DFT results

Crystal & Space group & System & Method & Remark & Formation energy [eV] \\
\hline
Ti₄TaHf₃Si₈ & Pm, monoclinic & neutral Ti vacancy defect (site 3 of 4), vs. pure elements, 32 atoms/cell & DFT (PBEsol) & - & 3.38 \\
Cd2SeTe & P-4m2 & neutral Te-on-Se antisite, 32-atom cell, from the pure elements & PET-OMAD-S (machine-learned potential) & - & 0.35 \\
NbTa₃O₁₀ & Pm, monoclinic & neutral O vacancy defect (site 8 of 10), vs. pure elements, 28 atoms/cell & SevenNet-l3i5+D3(BJ) (machine-learned potential) & - & 5.88 \\
NbZrHfN₃ & Imm2, orthorhombic & neutral Nb-on-Hf antisite defect, vs. pure elements, 30 atoms/cell & MACE-MPA-0 (machine-learned potential) & - & 1.61 \\
Zn₃Cd₃SSe₅ & P3m1, trigonal & neutral Se vacancy defect (site 4 of 5), vs. pure elements, 36 atoms/cell & BLYP & doubtful: it includes the strain energy of another functional's geometry & 0.76 \\
Ga₂NAs & P4̄m2, tetragonal & neutral N vacancy defect, vs. pure elements, 32 atoms/cell & PBE+D3 & doubtful: it includes the strain energy of another functional's geometry & 1.12 \\
In4AlP4As & Cm & neutral Al-on-In antisite (site 3 of 4), 30-atom cell, from the pure elements & MACE-MPA-0 (machine-learned potential) & - & -0.66 \\
GaInSc₂O₆ & P3̄m1, trigonal & neutral Cu at an interstitial site, vs. pure elements, 30 atoms/cell & MACE-MPA-0 (machine-learned potential) & - & 1.44 \\
VWMoSi6 & Fmm2 & neutral Si vacancy (next to 1 Mo, 5 Si, 3 V and 1 W), 27-atom cell, from the pure elements & PET-OMat-S (machine-learned potential) & - & 2.71 \\
AlIn₆As₇ & I4̄m2, tetragonal & neutral As vacancy defect (site 2 of 4), vs. pure elements, 28 atoms/cell & DFT (PBE) & doubtful: it includes the strain energy of another functional's geometry & 1.69 \\
AlScY₂N₄ & R3m, rhombohedral & neutral N vacancy defect (site 1 of 8), vs. pure elements, 48 atoms/cell & DFT (PBE) & - & 3.26 \\
SnSi₇ & P4̄3m, cubic & neutral Sn vacancy defect, in the tin-rich limit, using a cell of 32 atoms & PET-OMat-S (machine-learned potential) & - & 3.18 \\